Computed values

Ge4 N4 O1 S1 (Cm, No. 8)
functional: vdW-DF-cx
remark: doubtful: it includes the strain energy of another functional's geometry
E_f: -0.37 eV/atom